{"compound": "In-Ga-Zn oxide (amorphous, 1:4:1 metal atomic ratio)", "system": "O atom (bonded to 2 Ga and 1 Zn; 2.98 Å from the defect) (the lower in coupling of 2 such) at an O vacancy holding one H (charge +1; as H on metal; the missing O was bonded to 2 Ga and 1 Zn; nearest metals Ga at 1.9 Å, Ga at 1.9 Å, Zn at 2.3 Å, Zn at 3.6 Å and Zn at 3.7 Å)", "method": "HSE06 on r2SCAN geometries", "remark": "such values missed their lab check; a learned potential made the glass", "¹⁷O quadrupole coupling constant (C_Q) [MHz]": 4.97}
{"compound": "gaseous SnCl(OMe)", "system": "name: chloro(methoxo)tin", "method": "G0W0@ωB97X-D3(BJ)//ωB97X-D3(BJ)", "binding energy of the occupied level numbered 1 from the HOMO, degenerate sets counted once [eV]": 10.1}
{"compound": "niobium trialuminide", "space_group": "#139", "system": "tI8 D0₂₂, stretched along [001] under uniaxial stress", "method": "r2SCAN", "true tensile stress at 15% strain [GPa]": 28.5}
{"compound": "the gas-phase oxygen transfer Ir(C2H4)(acac) + N2O → IrO(C2H4)(acac) + N2", "system": "acac: acetylacetonate", "method": "PW6B95-D3(BJ)//ωB97X-D3(BJ)", "remark": "the same calculation in ωB97M-V missed its lab check on activation energies; strong spin-orbit coupling is left out; a far lower saddle may exist", "Δ‡H at 298 K (triplet PES, referenced to separated reactants) [kJ/mol]": 78.6}